Calculated properties

Calculations on a parallel bilayer of WS2 sliding from AbA BcB to AbA CaC stacking (under a vertical pressure of 0.5 GPa, sites lettered from the bottom, anions in capitals) with r²SCAN+rVV10 (remark: not checked against measurements) yield a shear domain wall energy γ_DW from the Frenkel-Kontorova model of 1.047 eV/nm, a tensile domain wall energy (Frenkel-Kontorova model) of 1.679 eV/nm and a Frenkel–Kontorova width of a tensile-type domain wall of 6.62 nm. Calculations on an O atom (bonded to 2 Ga and 1 Zn; 2.88 Å from the defect) at an O vacancy holding one H (charge +1; as H on metal; the missing O was bonded to 3 Ga; nearest metals Ga at 2.0 Å, Ga at 2.4 Å, Ga at 2.5 Å, Ga at 3.1 Å and Zn at 3.5 Å) in amorphous ternary oxide containing gallium and zinc in a mole ratio of 5 to 1 with r2SCAN meta-GGA (remark: not checked against measurements; a learned potential made the glass; without the cell's charged background, about 0.2 eV higher per unit of positive charge; with the core hole its sign may differ) yield an initial-state O 1s core-level binding energy shift relative to the O average in the defect-free film of -0.22 eV and an initial-state O 1s core-level binding energy shift relative to the same atom in the defect-free structure of -0.02 eV. Calculations on the reaction Ru(dmbd)(CO)3 → Ru(dmbd)(CO)2* + CO* (Ru(dmbd)(CO)3 = tricarbonyl(2,3-dimethylbutadiene)ruthenium) at a full inhibitor layer of butylphosphonic acid (bound by BuPO3H2 → PC4H10O3* + ½ H2; 5.6 per nm²) on clean TiN(100) surface (1.78 nm² cell, gas at 10 Pa) with transition-state theory on optB88-vdW//r²SCAN+rVV10 (remark: not checked against measurements; a surface atom is drawn up, over an unknown barrier; from a constrained structure, not a true saddle; its electronic state is in doubt; with estimated vibrations) yield a log10 of the rate constant from the adsorbed state in s⁻¹ at 250 °C of -93.5. With optB88-vdW//rev-vdW-DF2, we obtain for the reaction Rh(CH2CHCHCH2)(Cp)* + O* → Rh(CH2CHCCH2)(Cp)* + OH* on Rh(211) (remark: the same calculation in rev-vdW-DF2 missed its lab check) a transition-state energy relative to the separately adsorbed reactants of 1.33 eV. Calculations on the reaction ZnCl2(PEt3)* + 2 H* (on O) → Zn vacancy holding 2 H + ZnCl2(PEt3)(g) at a top Zn atom (originally bonded to 3 O) on bare wurtzite ZnO(10-10) (1.34 nm² cell) with HSE06-D3(BJ)//r²SCAN+rVV10 (remark: not checked against measurements; a state may be metastable) yield a desorption energy of the volatile etch product of 3.62 eV. With r²SCAN+rVV10, we obtain for the reaction N-H* + MoO2Cl2 → N-MoO2Cl* + HCl at a full inhibitor layer of HCOOH (bound by HCOOH + NH2* → CHO2* + NH3; 4.3 per nm²) on amorphous Si3N4 with 4.3 NH2 and 4.3 NH per nm² (1.16 nm² cell) (remark: not checked against measurements; its edge-sharing tetrahedra may be unusually reactive; one patch of a glass that a learned potential made; the separated products may be too high; the slab has a lower form) a net reaction energy with reactants and products at infinite separation of -0.03 eV. Calculations on the decomposition of surface-bound Si2H6 to surface-bound SiH3SiH2 and H on Mo(110) with 5.3 coadsorbed Cl atoms per nm² (1.12 nm² cell) with harmonic transition-state theory on rev-vdW-DF2 (remark: this method missed its lab check on clean surfaces' barriers) yield a decadic logarithm of the reactive sticking coefficient at 300 °C in the absence of blocking by the layer of 0.0. Calculations on an N atom (in AlClH2N; bonded to 2 H and Al; accepting 2 H bonds from N, donating an H bond to N) of the adsorbed product of the step N-AlMeCl* + NH3 → N-AlCl(NH2)* + CH4 (earlier: AlMe2Cl monomer binds at N-H and loses Me as CH4) on NH2/H-terminated AlN(10-10) (one NH2 on each top-layer Al, one H on each top-layer N) (coverage 1.08 per nm²) with HSE06 ΔSCF on r²SCAN+rVV10 geometries (remark: not checked against measurements; the product may have lower forms) yield a N 1s XPS peak shift in binding energy, referenced to N with 3 bonded H neighbours in NH3 vapour of -3.65 eV. Calculations on CCCHCCHO* → CCCHCCO* + H* on Cu(111) with rev-vdW-DF2 (remark: not checked against measurements) yield a reaction energy with each species adsorbed separately of 0.55 eV. Calculations on SiCl3F(ads) on PtSi(011) (b < a < c setting) with outermost Si layer with detailed balance with unit sticking on r²SCAN+rVV10//rev-vdW-DF2 (remark: the same calculation in rev-vdW-DF2 missed its lab check on binding energies) yield a log₁₀ of the desorption rate coefficient in s⁻¹ at 200 °C of 12.2, a log₁₀ of the desorption rate coefficient in s⁻¹ at 300 °C of 12.8 and a log₁₀ of the desorption rate coefficient in s⁻¹ at 400 °C of 13.2. With r²SCAN + T-matrix and Boltzmann transport, we obtain for a substitutional Zn impurity (ZnGe) in germanium (charge -2, no free-carrier scattering, 1e20 defects/cm³) (remark: this method missed its lab check on dopants that give free carriers) a κ_L (300 K, defect mass perturbation only) of 60.2 W/m-K and a lattice thermal conductivity κ_L at room temperature including only the force-constant perturbation of the defect of 45.9 W/m-K. Calculations on the gas-phase ion-pair formation e⁻ + CuCp(N2) → Cu(N2)⁺ + Cp⁻ + e⁻ with r²SCAN-D4//ωB97X-D3(BJ) (remark: not checked against measurements) yield a thermodynamic energy threshold E_thr at 0 K of 9.05 eV. With ωB97M-V//PBE0-D3(BJ), we obtain for the gas-phase reaction BMeF2 → BMeF + F (remark: not checked against measurements) a bond dissociation energy at 298 K (as an enthalpy) of 722.3 kJ/mol, a free energy change ΔG for the reaction at 298 K, 1 bar of 679 kJ/mol, a free energy change ΔG for the reaction at 500 K, 1 bar of 650 kJ/mol and a free energy change ΔG for the reaction at 700 K, 1 bar of 620 kJ/mol. With B2GP-PLYP-D3(BJ)//ωB97X-D3(BJ), we obtain for the gas-phase ion-pair formation e⁻ + O2 → O⁺ + O⁻ + e⁻ (parent molecule: oxygen) (remark: not checked against measurements) a thermodynamic energy threshold E_thr at 0 K of 17.32 eV. Calculations on an O atom (bonded to 1 Ga and 2 Zn; 2.62 Å from the defect) at interstitial H (charge -1; as H on metal; nearest metals Zn at 1.7 Å, Zn at 1.9 Å, Zn at 2.1 Å, Ga at 2.7 Å and Zn at 2.7 Å) in underdense amorphous InGaZnO4 of density 5.53 g/cm³ with r2SCAN meta-GGA (remark: such values missed their lab check; a learned potential made the glass; usually not the lowest form at this charge) yield a nuclear quadrupole coupling constant C_Q of ¹⁷O of 5.08 MHz and an EFG asymmetry parameter η of 0.32. With HSE06 hybrid DFT, we obtain for Cl on P's site in zinc-blende GaP in F-43m (in its lowest form at each charge) (remark: not checked against measurements) a defect level E(+2/0) − E_v, hydrostatic strain with ΔV/V₀ = -1.5% of 1.519 eV, a defect level E(+2/0) − E_v, hydrostatic strain with ΔV/V₀ = +1.5% of 1.586 eV, a (+2/0) transition level above the valence band maximum under -2% biaxial (001) in-plane strain, for the lowest-energy orientation of 1.265 eV, a (+2/0) transition level above the valence band maximum under +2% biaxial (001) in-plane strain, for the lowest-energy orientation of 1.401 eV, a thermodynamic transition level (+2/0) relative to the valence band maximum, uniaxial stress along [110] giving -1% strain, energetically preferred orientation of 1.411 eV and a thermodynamic transition level (+2/0) relative to the valence band maximum, uniaxial stress along [110] giving +1% strain, energetically preferred orientation of 1.514 eV. With DD-RSH-CAM, we obtain for a F interstitial (F_i) in cubic diamond (carbon) (remark: a lower state may be missing; this method missed its lab check) a (+/0) thermodynamic transition level above the valence band edge of 3.65 eV and a (+/0) thermodynamic transition level below the conduction band edge of 1.91 eV. With DFT (PBEsol), we obtain for Hf0.5Zr0.5O2 (Pca2₁) doped with Sn at 12.5% of the cation sublattice (stress-free, one quasi-random Hf14Zr14Sn4O64 cell) (remark: not checked against measurements) a polycrystalline bulk modulus in the Hill approximation of 182 GPa and a VRH shear modulus of 101 GPa. Calculations on the reaction 10/3 Al3Ti(s) + TiCl4(g) → 13/3 TiAl2(s) + 2/3 [AlCl3]2(g) with optB88-vdW//rev-vdW-DF2 (remark: this method missed its lab check, putting depositions too far uphill) yield a reaction energy from total electronic energies of -0.54 eV, a reaction free energy at 200 °C with each gas at 1 bar of -0.25 eV, a reaction free energy at 300 °C with each gas at 1 bar of -0.20 eV and a reaction free energy at 400 °C with each gas at 1 bar of -0.15 eV. With B2GP-PLYP-D3(BJ)//ωB97X-D3(BJ), we obtain for the Cl-loss channel forming RuFCl⁻ in DEA to gaseous RuFCl2 (remark: not checked against measurements; an electronic state is unsure) a thermodynamic energy threshold E_thr at 0 K of -0.01 eV. With HSE06 on r²SCAN geometries, we obtain for carbon on an indium site at an I2-type (0001) stacking fault in hexagonal indium mononitride in P6_3mc (charge +1) (remark: not checked against measurements) a dopant segregation energy at the site closest to the fault plane, taken from the side of the polar fault with the lower dopant energy, negative values meaning segregation is favored of 0.344 eV and a dopant segregation energy at the most favorable site near the fault, taken from the side of the polar fault with the lower dopant energy, negative values meaning segregation is favored of -0.010 eV. Calculations on polar o-Hf0.5Zr0.5O2 co-doped with cation-site Ga (6.25%) and anion-site F (3.12%) (stress-free, one quasi-random Hf15Zr15Ga2O62F2 cell, uniform polarization reversal with the polar and spacer layers swapping roles) with r²SCAN+rVV10 (remark: not checked against measurements; another path to the same state is lower) yield a polarization switching barrier of 86.0 meV per formula unit. With ωB97M-V//ωB97X-D3(BJ), we obtain for gaseous Mo(acac)2 (name: bis(acetylacetonato)molybdenum) (remark: not checked against measurements) an IP_vert of 6.43 eV and an adiabatic ionization energy of 5.93 eV. Calculations on the aqueous-phase deprotonation step [Fe(OH)2(H2O)3] → [Fe(OH)3(H2O)]⁻ + H2O + H⁺ with PBE0-D3(BJ)/SMD//B3LYP-D4 with no outer waters and a literature proton hydration energy (remark: the same calculation in ωB97M-V/SMD missed its lab check; the method's mean absolute error on like measurements is 4.1 log units) yield a pK_a at 25 °C of 14.7. Calculations on O3 adsorbed on Ni(111) with r²SCAN+rVV10//rev-vdW-DF2 (remark: the same calculation in rev-vdW-DF2 missed its lab check; a stray imaginary mode, so a lower structure may lie near; some starts fell apart, so it may be short-lived) yield an adsorption energy ΔE_ads (exothermic negative) of -3.64 eV and a formation energy relative to H2O(g) and H2(g) of 5.62 eV. Calculations on the band of the skeletal bend at N bonded to two C and two Ru (mixed with the rock of CH3 bonded to N; symmetric Ru-N stretch of N bonded to two C and two Ru; the highest in wavenumber of 3 such; one mode per cell) at the reacting site before the step NMe2* + H* → HNMe2 (earlier: HNMe2 dissociates at a bond to H) on uncovered (0001) face of ruthenium (1.0 nm² cell) with r²SCAN+rVV10 (remark: such values missed their lab check in r2SCAN+rVV10) yield an ω_harm of 517 1/cm and a harmonic band position after H → D exchange of 442 1/cm. Calculations on the gas-phase reaction InHF2 → InF2 + H with ωB97M(2)//PBE0-D3(BJ) (remark: not checked against measurements) yield a bond dissociation energy at 298 K (as an enthalpy) of 287.6 kJ/mol. Calculations on polar orthorhombic (Pca21) ZrO2 with Gd on 6.25% of the cation sites and Ta on 6.25% of the cation sites (stress-free, one quasi-random Zr28Gd2Ta2O64 cell, uniform polarization reversal through the tetragonal structure) with r²SCAN+rVV10 (remark: this method missed its lab check; probably an upper bound; real films switch at far lower fields) yield a forward intrinsic coercive field (maximum-slope estimate from the switching path) of 10.1 MV/cm and an E_c (intrinsic, max. path slope, backward) of 8.8 MV/cm. With r2SCAN meta-GGA, we obtain for a near-interfacial (V_O + 2 H) defect in the a-Al2O3/bixbyite In2O3(001) heterostructure (2.4 Å into the bixbyite In2O3 from interface 1) (remark: one site in one model; shallow levels aren't counted; the passivant doesn't stay bonded at the defect; a nearby site is lower; a lower state of another sort isn't counted; its depth differs with its charge) a most stable charge state for E_F at the bixbyite In2O3 VBM of 4 e and an energetically favoured charge state with the Fermi level at the CB edge of bixbyite-phase In2O3 of 2 e. With ωB97X-D3(BJ), we obtain for gaseous Ga(SH)⁻ (doublet, anion of: (sulfanyl)gallium) a distance between Ga and S of 2.391 angstrom. With DFT-LDA, we obtain for planar-constrained hexagonal h-AlN with 8.33% of the cations replaced by Zn and 8.33% by Si (clamped to the wurtzite phase's (0001) plane at -2% biaxial strain, one quasi-random Al40Zn4Si4N48 cell) (remark: not checked against measurements) a unit-cell edge length a of 3.022 angstrom and a unit-cell parameter c of 4.570 angstrom. Calculations on cleavage along the (100) plane of tetragonal titanium(IV) oxide in P4_2/mnm (rutile-type structure, cut between atomic planes 0.50 Å apart, with O outermost on both sides) with HSE06 on r²SCAN geometries (remark: not checked against measurements) yield a Griffith work of fracture after relaxation in a 1×1 in-plane cell (both fracture surfaces together) of 1.533 J/m2.